DFT results

Within r²SCAN, LaMnRuO$_6$ (P312) is found to have a volume per atom of 13 Å3/atom. Ag$_6$Mo$_2$O$_7$IF$_3$ (P3m1) was studied in r²SCAN, where its volume per atom equals 16 Å3/atom. CsCl-type HfRh was studied in GGA-PBEsol, where its density equals 13.84 g cm⁻³ and its density of states at the Fermi energy equals 0.91 per eV per atom. Within r²SCAN, BeAl$_2$O$_4$ (Fd-3m) is found to have a misfit strain for the best symmetry-preserving match to Si(001) of 0.1 %, a minimal coincident interface area (MCIA) with Si(001) at 2% tolerance of 30 Å², an in-plane strain for the best simple symmetry-conserving match to the silicon (001) substrate of 0.1 % and a strain ε at the optimal simple lattice match with Si(001) of 0.1 %. La3Mn4As3O4 (P4/mmm) was studied in r2SCAN+rVV10, where its volume per atom equals 19 Å3/atom. Within r2SCAN+U, FeCrO$_3$ (R32) is found to have a volume per atom of 10 Å3/atom. ScNi$_4$B (P6/mmm) was studied in r²SCAN, where its formation energy per atom equals -0.4 eV/atom. Within r²SCAN, LaMnSiF (P4/mmm) is found to have a formation energy per atom of -1.9 eV/atom. FeF$_3$ (P6/mmm) was studied in r2SCAN+U, where its minimal coincident interface area (MCIA) with Ni(111) at 2% tolerance equals 47 Å². Within r²SCAN, Cs$_3$Co$_5$Fe$_2$Se$_{10}$ (I-4m2) is found to have a density of 5.13 g cm⁻³, a formation energy with respect to competing phases of 89 meV per atom, a cohesive energy of 3.61 eV/atom and a density of states at the Fermi energy of 0.20 per eV per atom. Within r2SCAN+rVV10, LiCa4SbAs2O (I4/mcm) is found to have a net spin moment of 0.0 Bohr magnetons per atom. Within r²SCAN, MnCo5BeSi (P4/mmm) is found to have a computed band gap of 0.0 eV. RbFe$_2$F$_6$ (P4$_2$/mmc) was studied in r2SCAN+U, where its maximum on-site magnetic moment equals 4.06 Bohr magnetons, its spontaneous magnetization equals 0.00 T and its E(lowest non-FM order) − E(FM) equals -79 meV per magnetic atom. Within r²SCAN, Sr$_2$ZnO$_3$ (P4$_2$/mcm) is found to have a density of 4.71 g cm⁻³ and a cohesive energy of 4.45 eV/atom. Mn6Co4Al5 (I4/mmm) (substrate: MgO(001)) was studied in r²SCAN, where its ε$_{misfit}$ on MgO(001) (best simple lattice match) equals 5.8 %, its strain ε of the best symmetry-retaining coincidence lattice with MgO(001) equals 5.8 %, its misfit strain for the best simple symmetry-preserving match to MgO(001) equals 5.8 % and its minimum matching area on MgO(001) within 2% lattice mismatch equals 71 Å². Within r²SCAN, SrZnO$_2$ (P4/nmm) is found to have a density of 4.90 g cm⁻³ and a cohesive energy of 4.30 eV/atom. Sc$_2$CBr (R-3m) was studied in r²SCAN, where its net spin moment equals 0.0 Bohr magnetons per atom. Within GGA-PBE, Y$_2$Mn$_2$GaSi (P4mm) is found to have a maximum on-site magnetic moment of 2.88 Bohr magnetons, a spontaneous magnetization of 0.00 T, an absolute spin polarisation at the Fermi level of 0.0 % and an E(lowest non-FM order) − E(FM) of -11 meV per magnetic atom. Be3Co2S5 (I-4m2) was studied in r²SCAN, where its misfit strain for the best symmetry-preserving match to Ni(001) equals 1.1 %, its minimal coincident interface area (MCIA) with Ni(001) at 2% tolerance equals 12 Å², its in-plane strain for the best simple symmetry-conserving match to the nickel (001) substrate equals 1.1 % and its strain ε at the optimal simple lattice match with Ni(001) equals 1.1 %. Within r²SCAN, Y$_2$Mn$_2$O$_3$Se$_2$ (I4/mmm) is found to have a density of 5.50 g cm⁻³ and a cohesive energy of 5.63 eV/atom. Mn$_5$Ni$_8$Cu$_3$Ga$_4$ (I4mm) was studied in r²SCAN, where its net spin moment equals 1.1 Bohr magnetons per atom. Within r²SCAN, Zn$_2$NiCo$_2$Se$_5$ (C222$_1$) is found to have a volume per atom of 21 Å3/atom. Within r²SCAN, LaCoO(BO$_3$) (Pm) is found to have a net spin moment of 0.0 Bohr magnetons per atom. Mn$_3$Co$_{13}$Be$_2$Si$_2$ (P4/mmm) was studied in r²SCAN, where its net spin moment equals 1.5 Bohr magnetons per atom.